First-principles data

| compound | symmetry | case | theory | result |
|---|---|---|---|---|
| NbPtSe4 (niobium platinum selenide) | P2/m | - | GFN1-xTB (tight binding) | density of states within about 0.2 eV of the Fermi energy 1.083 states/eV per atom; Voigt–Reuss–Hill shear modulus 21.73 GPa; VRH Young's modulus 58.78 GPa |
| intermetallic GaTa | Cmmm | +1.5% strain applied along the [010] axis | PBE | density of states within about 0.2 eV of the Fermi energy 0.429 states/eV per atom; average band velocity magnitude at E_F 5.369 10⁵ m/s; strain energy per atom 1.427 meV atom⁻¹; uniaxial tensile stress (negative in compression) 2.246 GPa |